DFT results

Task: estimate the hybrid DFT (HSE06) result for a (1 1 0)-oriented surface of CaSc₄Ni₅ in P4/mmm (4.5 Å thick film).
Answer: DOS within ~0.2 eV of E_F 0.546 states/eV per atom

Task: estimate the DFT (PBEsol) result for a (1 0 0)-oriented surface of AgInBi in Immm (4.2 Å thick film).
Answer: DOS within ~0.2 eV of E_F 0.632 states/eV per atom

Task: estimate the EAM (force field) result for Ni₃Co in P6₃/mmc.
Answer: Hill-averaged shear modulus G_H 72.28 GPa, VRH-averaged elastic modulus E 189.4 GPa, C11 295.6 GPa, C12 144.3 GPa, C13 88.20 GPa and C33 272.7 GPa

Task: estimate the DFT (r2SCAN) result for substitutional Ca on the Ba site in Ba₂SrMgO in P4/mmm (1 out of 12).
Answer: substitution energy E_sub -0.01 eV

Q: What does DFT (PBEsol) give for ZrTiNb₂Mn₈ in P3m1?
A: The cell volume per atom is 12.8 Å^3/atom.

Q: What does rSCAN give for LaIrAl in P6̄2m?
A: The DOS within ~0.4 eV of E_F is 0.664 states/eV per atom.

Task: estimate the HSE12s result for the (100) surface of TaNbW6 in Imm2 (7.9 Å film).
Answer: DOS within ~0.2 eV of E_F 0.770 states/eV per atom

Task: estimate the DFT (r2SCAN) result for OsAlO₄ in P2₁/c.
Answer: DOS within ~0.4 eV of E_F 0.376 states/eV per atom, degree of spin polarisation around E_F -25.93 % and largest local magnetic moment (spin contribution) 0.803 μB

Task: estimate the r2SCAN+SOC result for substitutional Ge on the Ga site (next to 1 As and 3 Sb) in InGa₃As₃Sb in P3m1 (1 out of 12) (remark: doubtful: it includes the strain energy of another functional's geometry).
Answer: substitution energy E_sub 1.14 eV

Q: What does DFT (PBEsol) give for a neutral interstitial O atom in Mg₂Si in P4/nmm (supercell size: 24 atoms, chemical potential limit: Mg-rich)?
A: The ΔE_f is -3.65 eV.

Q: What does DFT (PBEsol) give for the (100) surface of ZrZn2Sb in I-4m2 (7.9 Å film)?
A: The surface energy σ is 1.37 J/m².

Q: What does DFT (PBEsol) give for a (0 1 0)-oriented surface of Ca₂CdSb₂ in Pnma (4.6 Å thick film)?
A: The E_vac − E_CBM is 3.46 eV.